First-principles data

According to r²SCAN+rVV10, BaCaPb (Pnma, #62) has a K0 of 29 GPa.